Simulation summary

* Y3Ru (Pnma): DFT-r2SCAN density ρ 5.69 g/cc, energy relative to the most stable decomposition products -11 meV/atom, cohesive energy of the solid 4.96 eV/atom, total DOS at the Fermi energy 0.65 per eV per atom
* Li₃H₂ (P3̄m1, trigonal): DFT-r2SCAN density ρ 0.74 g/cc, energy relative to the most stable decomposition products 38 meV/atom, cohesive energy of the solid 2.22 eV/atom, total DOS at the Fermi energy 0.10 per eV per atom
* CaCuBeSi₂ (I4̄m2, tetragonal): r2SCAN+rVV10 density ρ 3.64 g/cc, energy relative to the most stable decomposition products 10 meV/atom, cohesive energy of the solid 4.35 eV/atom, total DOS at the Fermi energy 0.19 per eV per atom
* CeCl2F6 (P-1): r2SCAN+rVV10 density ρ 3.84 g/cc, energy relative to the most stable decomposition products 113 meV/atom, cohesive energy of the solid 3.72 eV/atom
* Zr₄Ni₃CuPb₄ (P4̄3m, cubic): DFT-r2SCAN density ρ 9.89 g/cc, energy relative to the most stable decomposition products 28 meV/atom, cohesive energy of the solid 4.73 eV/atom, total DOS at the Fermi energy 0.31 per eV per atom
* RaAu (Pm3̄m, cubic): DFT-r2SCAN density ρ 10.18 g/cc, energy relative to the most stable decomposition products 50 meV/atom, cohesive energy of the solid 3.10 eV/atom, total DOS at the Fermi energy 0.88 per eV per atom
* CsIrAs (P4/nmm, tetragonal): r2SCAN+rVV10 density ρ 6.69 g/cc, energy relative to the most stable decomposition products 29 meV/atom, cohesive energy of the solid 4.27 eV/atom, total DOS at the Fermi energy 0.54 per eV per atom
* Na₃Mg₂CdBi₃ (Cc, monoclinic): r2SCAN+rVV10 density ρ 5.70 g/cc, cohesive energy of the solid 2.20 eV/atom, total DOS at the Fermi energy 0.002 per eV per atom
* NaLaIrH₆ (F4̄3m, cubic): DFT-r2SCAN density ρ 5.98 g/cc, energy relative to the most stable decomposition products 12 meV/atom, cohesive energy of the solid 3.48 eV/atom, total DOS at the Fermi energy 0.17 per eV per atom
* K₅Hg₃ (P6₃/mcm, hexagonal): r2SCAN+rVV10 density ρ 4.07 g/cc, cohesive energy of the solid 0.99 eV/atom, total DOS at the Fermi energy 0.521 per eV per atom
* LiAg(CO₃)₂ (P1̄, triclinic): r2SCAN+D4 density ρ 3.88 g/cc, energy relative to the most stable decomposition products 28 meV/atom
* Rh₄SiP (P4/mmm, tetragonal): DFT-r2SCAN density ρ 9.21 g/cc, energy relative to the most stable decomposition products -15 meV/atom, cohesive energy of the solid 5.78 eV/atom, total DOS at the Fermi energy 0.43 per eV per atom
* W₃O₆(BO₃)₂ (P1, triclinic): DFT-r2SCAN density ρ 5.11 g/cc, energy relative to the most stable decomposition products 40 meV/atom, cohesive energy of the solid 6.48 eV/atom
* CuZnAl₃Sb₄ (P4̄2m, tetragonal): DFT-r2SCAN density ρ 4.89 g/cc, energy relative to the most stable decomposition products 137 meV/atom, cohesive energy of the solid 3.01 eV/atom, total DOS at the Fermi energy 0.08 per eV per atom
* InGeBr₃ (R3̄, rhombohedral): optB86b-vdW density ρ 4.30 g/cc, energy relative to the most stable decomposition products 71 meV/atom
* InAlO₃ (R3m, rhombohedral): optB86b-vdW density ρ 5.71 g/cc, energy relative to the most stable decomposition products 43 meV/atom